Computed values

crystal; space group; case; functional; remark; result
monoclinic ZnGaInO₄; No. 10; Tc on the Ga site, Ga and Zn ordered in rows, charge +2, spin 1, about Cs symmetry, nucleus: Tc with 5 O at 1.78 to 2.10 Å, part of the defect and with the most spin; PBEsol on HSE06 geometries; not checked against measurements; quadrupole coupling eQVzz/h of ⁹⁹Tc 56.0 MHz
h-boron nitride; -; B vacancy (VB), at the measured lattice, charge -2, spin 1/2, about Cs symmetry, nucleus: B with 3 N at 1.44 to 1.46 Å, 3.8 Å from the atom with the most spin, mean of 2 alike; HSE06; in a test radical the isotropic part was over 25% off the all-electron value; "isotropic component of the boron-11 hyperfine interaction 4.75 MHz; ¹¹B anisotropic hyperfine constant b (A∥ = a + 2b) 0.71 MHz"